Calculated properties

fcc Cu Σ11 (113)[1-10] symmetric tilt grain boundary containing Sc solute, one solute atom per 0.85 nm² by r²SCAN (remark: only its sign was checked against measurements) => Rice-Wang strengthening energy per solute atom (positive = strengthening, negative = embrittling), solute in its most stable site on either fracture surface -0.23 eV, solute-induced change in work of separation, with the solute at its most stable site on either fracture surface -0.04 J/m^2
Al_Si at the (011) twin boundary in C54 TiSi2, one solute atom per 1.13 nm², with a the shortest axis and c the longest by PBEsol (remark: not checked against measurements; the fracture surfaces are metastable) => Rice-Wang strengthening energy per solute atom (positive = strengthening, negative = embrittling), solute in its most stable site on either fracture surface -0.37 eV
indium at the coincidence interface joining Cu(111) to bcc Ta(110), one solute atom per 0.78 nm², matched at 14:10 surface cells, rotated by 10.2°, Ta strained by 3.1% and -2.7% by RPBE (remark: the same calculation in r2SCAN missed its lab check; an idealized interface, with no sites tried inside the Ta; the conductor would break within itself first) => Rice-Wang strengthening energy per solute atom (positive = strengthening, negative = embrittling), solute remaining on the Ta surface -0.46 eV
Cl substituting for Si at the metastable form of the coincidence interface of C54 TiSi2(001) with N-terminated wurtzite AlN(000-1), one solute atom per 0.79 nm², matched at 4:9 surface cells, rotated by 0.1°, AlN strained by 2.5% and 1.9%, with a the shortest axis and c the longest by RPBE (remark: the same calculation in r2SCAN missed its lab check; an idealized interface, with no sites tried inside the AlN; the clean interface may be only metastable; the conductor would break within itself first; includes a transfer of charge that parted faces wouldn't have) => Rice-Wang change in work of separation per solute atom, solute on the AlN fracture surface (negative if embrittling) 0.13 eV
S segregated at the Σ9 (114)[1-10] symmetric tilt grain boundary in fcc Ir, one solute atom per 1.25 nm² by PBEsol (remark: only its sign in r2SCAN was checked against measurements; the parted cell's thin grains changed as it relaxed) => Rice-Wang strengthening energy per solute atom (positive = strengthening, negative = embrittling), solute in its most stable site on either fracture surface -3.32 eV
Sn-decorated bcc Mo Σ3(110) twist GB, one solute atom per 0.84 nm² by RPBE (remark: only its sign in r2SCAN was checked against measurements) => Rice-Wang strengthening energy per solute atom (positive = strengthening, negative = embrittling), solute in its most stable site on either fracture surface -2.16 eV
CoSi2 (fluorite, C1), Σ11 (113)[1-10] symmetric tilt GB, Ru on Si site, one solute atom per 0.94 nm² by r²SCAN (remark: not checked against measurements; the host has moments that may be an artifact; the fracture surfaces are metastable) => effect of solute on work of separation, per solute atom, Rice-Wang (positive = cohesion-enhancing, negative = embrittling), without solute rearrangement to other surface sites 0.72 eV, solute-induced change in work of separation, without solute migration to a more stable surface site 0.12 J/m^2, free-surface segregation energy ΔE_seg^FS in CoSi2, relative to the solute on a substitutional bulk site, with the solute where cleavage leaves it (negative = segregation favored) -0.28 eV
O in an interstitial site at the commensurate Al3Sc(111)/TaN(0001) interface, TaN in the WC-type structure with Ta termination, one solute atom per 0.87 nm², matched at 1:4 surface cells, rotated by 0°, TaN strained by -1.6% and -1.6% by r²SCAN (remark: this method missed its lab check; an idealized interface, with no sites tried inside the TaN; the host has moments that may be an artifact; the conductor would break within itself first) => Rice-Wang change in work of separation per solute atom, solute on the Al3Sc fracture surface (negative if embrittling) -1.47 eV, change in Griffith work of interfacial separation due to the solute, per unit area, solute on the Al3Sc free surface after cleavage -0.27 J/m^2
W at the (10-13)[1-210] symmetric tilt grain boundary in hcp Ru, one solute atom per 0.67 nm² by r²SCAN (remark: only its sign was checked against measurements; the host has moments that may be an artifact) => effect of solute on work of separation, per solute atom, Rice-Wang (positive = cohesion-enhancing, negative = embrittling), without solute rearrangement to other surface sites 0.57 eV, solute-induced change in work of separation, without solute migration to a more stable surface site 0.14 J/m^2
P segregated at the Σ9 (114)[1-10] symmetric tilt grain boundary in fcc Rh, one solute atom per 1.23 nm² by r²SCAN (remark: only its sign was checked against measurements; the host has moments that may be an artifact; the fracture surfaces are metastable) => Rice-Wang strengthening energy per solute atom (positive = strengthening, negative = embrittling), solute in its most stable site on either fracture surface -1.65 eV, solute-induced change in work of separation, with the solute at its most stable site on either fracture surface -0.22 J/m^2
Ru at the Cu(111)/α-Al2O3(0001) coincidence interface with Al-terminated α-Al2O3, one solute atom per 0.72 nm², matched at 13:4 surface cells, rotated by 13.9°, Al2O3 strained by -4.2% and -4.2% by RPBE (remark: the same calculation in r2SCAN missed its lab check; an idealized interface, with no sites tried inside the Al2O3; the cell's two interfaces act on each other across the thin layer; the fracture surfaces are metastable) => Rice-Wang strengthening energy per solute atom (positive = strengthening, negative = embrittling), solute remaining on the Cu surface -0.11 eV
Ti replacing Ni at the Σ9 (221) symmetric tilt boundary about [1-10] in CsCl-type NiAl, one solute atom per 0.74 nm² by PBEsol (remark: not checked against measurements; the cut leaves faces that lie above the crystal's plain ones) => Rice-Wang strengthening energy per solute atom (positive = strengthening, negative = embrittling), solute in its most stable site on either fracture surface -0.87 eV